| formula | system | functional | remark | log10 of the ratio of the uptake rate on Cu(111) to that on SiOCH at 150 °C | log10 of the ratio of the uptake rate on Cu(111) to that on SiOCH at 250 °C | log10 of the ratio of the uptake rate on Cu(111) to that on SiOCH at 350 °C |
|---|---|---|---|---|---|---|
| bare Cu(111) versus methylated amorphous SiO2 (a model of SiOCH), with 2.8 Si-CH3 and 1.4 OH per nm² | initial uptake of trihydrido(trimethylamine)aluminium with no inhibitor, precursor at 10 Pa | transition-state theory on r²SCAN+rVV10 (no better than guessing on published processes) | this method missed its lab check on sticking probabilities; first steps on ideal surfaces, not a film's selectivity; one patch of a glass that a learned potential made; the slab may have a lower form; this approach missed its lab check on selectivity; uptake on Cu(111) may be too high | 1.4 | 2.1 | 2.5 |